According to r2SCAN+rVV10, MnGe2Se4 in No. 166 (at 600 K) (remark: metallic, and in good metals electrons carry most of the heat; the lattice part leaves out scattering by electrons, so may be too high) has a κ_L along a of 2.6 W m⁻¹ K⁻¹ and a lattice thermal conductivity κ_l in the b direction of 2.6 W m⁻¹ K⁻¹.

According to r2SCAN+rVV10, MgHgSe2 in No. 156 (at 300 K) has a lattice thermal conductivity κ_L of 1.7 W m⁻¹ K⁻¹, an isotopically pure κ_ph of 1.7 W m⁻¹ K⁻¹, a polycrystalline lattice thermal conductivity (100 nm grain size) of 1.3 W m⁻¹ K⁻¹, a lattice thermal diffusivity (D_lat) of 1.2 mm²/s, a constant-volume heat capacity of 1.43 MJ/(m³ K) and a heat-capacity-weighted anharmonic linewidth-to-frequency ratio in percent of 7.0.